First-principles data

## Heusler Ni2ZrAl
DFT-r2SCAN results
mass per unit volume: 6.95 g/cm^3
E_compound − E_competing phases: 31 meV atom⁻¹
atomisation energy per atom: 5.25 eV atom⁻¹
N(EF): 0.78 per eV per atom

## calcium zinc nitride Ca2ZnN2 (space group #139)
the study of doping limits (r2SCAN, against HSE06's band edges) results
p-type pinning energy relative to the VBM: 0.42 eV
n-type Fermi-level limit below EC: -0.85 eV

## CsAgHg2Si2Te6 (space group #2)
DFT-PBEsol results
mass per unit volume: 5.56 g/cm^3
E_compound − E_competing phases: 32 meV atom⁻¹

## Na2CoTeO6 (space group #146), point defect v_O^0, O-rich
r2SCAN+U results
formation energy E_f: 1.38 eV

## gold(II) sulfate (space group #61)
HSE06+D3 results
formation energy per atom: -0.83 eV atom⁻¹

## Pr3Nd2Pt2Bi intermetallic (space group #121)
DFT-r2SCAN results
remark: 4f moments left out
net magnetization: 0.00 μ_B/atom

## lithium lanthanum cobalt oxide LiLa2CoO6 (space group #87)
DFT-HSE06 results
computed E_gap: 1.51 eV

## Co5Au2Al6 (space group R-3m)
DFT-r2SCAN results
net magnetization: 0.00 μ_B/atom